Computed values

| Crystal | Case | Theory | Remark | Minimum energy thermochemically required for the reaction at 0 K [eV] |
|---|---|---|---|---|
| gas-phase dissociative ionization e⁻ + Ta(NtBu)Cl3 → TaCl3⁺ + NtBu + 2 e⁻ | - | r2SCAN-D4//ωB97X-D3(BJ) | not checked against measurements | 13.62 |
| the gas-phase dissociative ionization e⁻ + GeMe3(acac) → GeMe2(acac) + CH3⁺ + 2 e⁻ | acac: acetylacetonato | PBE0-D3(BJ)//ωB97X-D3(BJ) | not checked against measurements | 12.31 |
| electron-induced ion-pair dissociation of gaseous CoCl2(AsH3) into AsH3⁺ and CoCl2⁻ | - | B2GP-PLYP-D3(BJ)//ωB97X-D3(BJ) | not checked against measurements; spin-contaminated | 7.52 |
| gas-phase electron-impact dissociative ionization PbI2 + e⁻ → I⁺ + PbI + 2e⁻ | - | r2SCAN-D4//ωB97X-D3(BJ) | not checked against measurements | 12.73 |
| gas-phase electron-impact dissociative ionization FeCl(CO)2 + e⁻ → Cl⁺ + Fe(CO)2 + 2e⁻ | - | ωB97M-V//ωB97X-D3(BJ) | not checked against measurements; unsure, as CCSD(T) disagrees; the double hybrid and the other functionals disagree; a ground state's spin is unsure | 17.27 |
| gas-phase electron-impact dissociative ionization GeHI + e⁻ → H⁺ + GeI + 2e⁻ | - | r2SCAN-D4//ωB97X-D3(BJ) | not checked against measurements | 16.27 |
| the gas-phase dissociative ionization e⁻ + SnF4(AsH3) → SnF3(AsH3) + F⁺ + 2 e⁻ | - | PBE0-D3(BJ)//ωB97X-D3(BJ) | not checked against measurements | 21.90 |
| gas-phase dissociative ionization e⁻ + Hf(OMe)2 → Hf(OMe)⁺ + OCH3 + 2 e⁻ | - | B2GP-PLYP-D3(BJ)//ωB97X-D3(BJ) | not checked against measurements | 11.33 |
| the gas-phase dissociative ionization e⁻ + AcOEt → OAc + C2H5⁺ + 2 e⁻ | parent molecule: ethyl acetate | r2SCAN-D4//ωB97X-D3(BJ) | - | 11.53 |
| gas-phase dissociative ionization e⁻ + CuCp(NCMe) → CuCp + MeCN⁺ + 2 e⁻ | NCMe: acetonitrile | B2GP-PLYP-D3(BJ)//ωB97X-D3(BJ) | not checked against measurements | 13.69 |
| the gas-phase dissociative electron attachment e⁻ + Ge(CH2Ph)Cl3 → GeCl3⁻ + CH2Ph | - | B2GP-PLYP-D3(BJ)//ωB97X-D3(BJ) | not checked against measurements; spin-contaminated | -0.75 |
| gas-phase electron-impact dissociative ionization e + HfClBr2 → HfClBr⁺ + Br + 2e | - | PBE0-D3(BJ)//ωB97X-D3(BJ) | not checked against measurements | 11.91 |
| B⁻ formation from gaseous B(OH) by electron attachment with loss of neutral OH | - | ωB97M-V//ωB97X-D3(BJ) | not checked against measurements | 6.52 |
| gas-phase dissociative ionization e⁻ + MoMe(CO)3 → MoMe(CO)2⁺ + CO + 2 e⁻ | - | PBE0-D3(BJ)//ωB97X-D3(BJ) | not checked against measurements | 9.04 |
| gas-phase dissociative ionization e⁻ + TaCl3(OMe) → TaCl3⁺ + OCH3 + 2 e⁻ | - | ωB97M-V//ωB97X-D3(BJ) | not checked against measurements | 12.08 |
| gas-phase dissociative electron attachment e⁻ + Zr(NMe2)(OH)3 → Zr(NMe2)(OH)2⁻ + OH | - | r2SCAN-D4//ωB97X-D3(BJ) | not checked against measurements | 5.05 |
| loss of H⁻ from HC3N on gas-phase electron attachment to leave neutral NCCC | parent molecule: cyanoacetylene | r2SCAN-D4//ωB97X-D3(BJ) | not checked against measurements | 4.97 |
| gas-phase dissociative electron attachment e⁻ + PH2(SMe) → PH2⁻ + SMe | - | PBE0-D3(BJ)//ωB97X-D3(BJ) | not checked against measurements | 1.55 |
| the gas-phase ion-pair formation e⁻ + RuCl2(CO)4 → RuCl2(CO)3⁻ + CO⁺ + e⁻ | - | r2SCAN-D4//ωB97X-D3(BJ) | not checked against measurements | 12.13 |
| the gas-phase ion-pair formation e⁻ + Sn(iPr)(NMe2) → Sn(iPr)⁺ + NMe2⁻ + e⁻ | - | PBE0-D3(BJ)//ωB97X-D3(BJ) | not checked against measurements | 8.78 |
| gas-phase dissociative ionization e⁻ + BH2(vinyl) → BH2⁺ + C2H3 + 2 e⁻ | - | ωB97M-V//ωB97X-D3(BJ) | not checked against measurements | 13.22 |
| gas-phase electron-impact dissociative ionization e + SiOFBr → SiOF⁺ + Br + 2e | - | PBE0-D3(BJ)//ωB97X-D3(BJ) | not checked against measurements | 13.87 |
| gas-phase dissociative ionization e⁻ + Mo(cod)(CO)4 → Mo(cod)(CO)3 + CO⁺ + 2 e⁻ | cod: 1,5-cyclooctadiene | ωB97M-V//ωB97X-D3(BJ) | not checked against measurements | 15.73 |
| the gas-phase dissociative electron attachment e⁻ + ZnMe(NMe2) → ZnMe + NMe2⁻ | - | B2GP-PLYP-D3(BJ)//ωB97X-D3(BJ) | not checked against measurements | 2.51 |
| gas-phase dissociative ionization e⁻ + HfF4(SMe2) → HfF3(SMe2)⁺ + F + 2 e⁻ | - | r2SCAN-D4//ωB97X-D3(BJ) | not checked against measurements | 12.64 |
| the gas-phase ion-pair formation e⁻ + SeMe(CF3) → SeMe⁺ + CF3⁻ + e⁻ | - | PBE0-D3(BJ)//ωB97X-D3(BJ) | not checked against measurements | 9.96 |
| gas-phase electron-impact dissociative ionization e + SiFCl2Br → SiCl2Br⁺ + F + 2e | - | r2SCAN-D4//ωB97X-D3(BJ) | not checked against measurements | 14.24 |
| gas-phase dissociative electron attachment e⁻ + AsCl2(OtBu) → AsCl2⁻ + OtBu | - | r2SCAN-D4//ωB97X-D3(BJ) | not checked against measurements; a ground state's spin is unsure | 1.33 |
| the gas-phase dissociative ionization e⁻ + IrOCl4 → IrCl4⁺ + O + 2 e⁻ | - | PBE0-D3(BJ)//ωB97X-D3(BJ) | not checked against measurements | 12.26 |
| gas-phase ion-pair formation e⁻ + SH(OiPr) → SH⁻ + OiPr⁺ (rearranged) + e⁻ | - | ωB97M-V//ωB97X-D3(BJ) | not checked against measurements | 5.92 |
| the gas-phase dissociative electron attachment e⁻ + Zr(OEt)2 → Zr(OEt) + OEt⁻ | - | r2SCAN-D4//ωB97X-D3(BJ) | not checked against measurements; a ground state's spin is unsure | 3.35 |
| ion-pair production in the gas phase (e + Ta(SH)2 → Ta(SH)⁺ + SH⁻ + e) | - | PBE0-D3(BJ)//ωB97X-D3(BJ) | not checked against measurements; a ground state's spin is unsure | 8.83 |